Calculated properties

| Crystal | System | Method | Remark | Result |
|---|---|---|---|---|
| OH/H-terminated Ge(100)-(2×1) (one of each per dimer, all OH on the same side of the dimer row) | Si atom (in ClH2Si; bonded to 2 H and Cl, and to O of the surface) of the adsorbed product of the step O-H* + SiH2Cl2 → O-SiH2Cl* + HCl, surface coverage 0.78 nm⁻² | PBEsol ΔSCF on r2SCAN+rVV10 geometries | not checked against measurements; the product may have lower forms | Si 2p3/2 CLS (reference: Si bonded to 2 H and 2 Cl in SiH2Cl2 gas) -2.23 eV |
| hydroxylated wurtzite ZnO(0001), with 5.6 bridging OH per nm² | Si atom (bonded to N and 3 C) of intact adsorbed SiMe3(NMe2), coverage 0.92 per nm² | r2SCAN ΔSCF on r2SCAN+rVV10 geometries | not checked against measurements; the slab has an unscreened polarization field; a bond of the surface opens | EB(Si 2p3/2) − EB(Si 2p3/2, Si bonded to N and 3 C in SiMe3(NMe2) gas) -0.97 eV; initial-state contribution to the Si 2p3/2 core-level shift relative to Si bonded to N and 3 C in gaseous SiMe3(NMe2) 0.17 eV; screening contribution to the Si 2p3/2 CLS with respect to Si bonded to N and 3 C in SiMe3(NMe2)(g) -1.14 eV |
| surface-hydroxylated m-ZrO2(-111) (4.5 OH_br/nm²) | Si atom (bonded to 2 H and 2 N, and to O of the surface) of intact adsorbed SiH2(NHtBu)2, surface coverage 0.75 nm⁻² | HSE06 ΔSCF on r2SCAN+rVV10 geometries | not checked against measurements; a bond of the surface opens | core-level Si 2p3/2 binding-energy shift (relative to Si bonded to 2 H and 2 N in gaseous SiH2(NHtBu)2) -0.34 eV |
| hydroxyl-covered anatase TiO2(001) with a terminal OH density of 4.7 × 10¹⁴ cm⁻² | Si atom (bonded to N and 3 C) of intact adsorbed trimethyl(pyrrolidino)silane, surface coverage 0.78 nm⁻² | HSE06 ΔSCF on r2SCAN+rVV10 geometries | not checked against measurements; the real surface's full reconstruction is left out; at best metastable, as a reacted form is lower | core-level Si 2p3/2 binding-energy shift (relative to Si bonded to N and 3 C in gaseous SiMe3(NC4H8)) 0.22 eV |
| bare Co(0001) surface | Si atom (bonded to 3 H and N, and to 2 Co of the surface) of intact adsorbed trisilylamine, surface coverage 1.19 nm⁻² | r2SCAN ΔSCF on r2SCAN+rVV10 geometries | not checked against measurements; at best metastable, as a reacted form is lower | vacuum-referenced Si 2p3/2 BE shift (adsorbate-free substrate's work function added) from the gas-phase SiH3(NSi2H6) value for Si with bonds to 3 H and N -1.67 eV; initial-state part of the Si 2p3/2 shift (relative to Si bonded to 3 H and N in gaseous SiH3(NSi2H6), after adding the adsorbate-free surface's work function) 1.34 eV; final-state (screening) part of the Si 2p3/2 shift (relative to Si bonded to 3 H and N in gaseous SiH3(NSi2H6), after adding the adsorbate-free surface's work function) -3.01 eV |
| bare GaN(10-10) | Si atom (in Cl4Si2; bonded to 2 Cl and Si, and to N of the surface; one of 2 alike) of reacted Si2Cl6 (split into Cl4Si2 (on Ga and N) and 2 × Cl (on Ga)), coverage 1.01 per nm² | HSE06 ΔSCF on r2SCAN+rVV10 geometries | not checked against measurements; other products may be lower | Si 2p3/2 core-level shift with respect to Si bound to 3 Cl and another Si in gaseous Si2Cl6 -1.75 eV |
| (101) face of alpha-cristobalite SiO2 with 2.4 O-bound trimethylsilyl groups and 2.4 OH groups per square nanometre | Si atom (in a molecule with no bond to the surface; bonded to 3 O and C) of intact adsorbed Si(nPr)(OMe)3, surface coverage 0.61 nm⁻² | r2SCAN ΔSCF on r2SCAN+rVV10 geometries | not checked against measurements; one of several forms of this termination | core-level Si 2p3/2 binding-energy shift (relative to Si bonded to 3 O and C in gaseous Si(nPr)(OMe)3) -0.29 eV; initial-state part of the Si 2p3/2 shift (relative to Si bonded to 3 O and C in gaseous Si(nPr)(OMe)3) 0.45 eV; final-state (screening) part of the Si 2p3/2 shift (relative to Si bonded to 3 O and C in gaseous Si(nPr)(OMe)3) -0.74 eV |
| hydroxylated α-Al2O3(0001), with 15.3 bridging OH per nm² | Si atom (in a molecule with no bond to the surface; bonded to 2 H and 2 N) of intact adsorbed SiH2(NHtBu)2, coverage 0.73 per nm² | r2SCAN ΔSCF on r2SCAN+rVV10 geometries | not checked against measurements | core-level Si 2p3/2 binding-energy shift (relative to Si bonded to 2 H and 2 N in gaseous SiH2(NHtBu)2) -0.74 eV; initial-state part of the Si 2p3/2 shift (relative to Si bonded to 2 H and 2 N in gaseous SiH2(NHtBu)2) 0.05 eV; final-state (screening) part of the Si 2p3/2 shift (relative to Si bonded to 2 H and 2 N in gaseous SiH2(NHtBu)2) -0.79 eV |
| hydroxylated bixbyite Y2O3(111), with 3.1 bridging OH per nm² | Si atom (in C3H9Si; bonded to 3 C, and to O of the surface) of reacted SiMe3Cl (split into C3H9Si (on O) and Cl (on Y)), coverage 0.52 per nm² | HSE06 ΔSCF on r2SCAN+rVV10 geometries | not checked against measurements; other products may be lower | ΔEB(Si 2p3/2) relative to Si bound to one Cl and 3 C in gaseous (CH3)3SiCl -2.29 eV |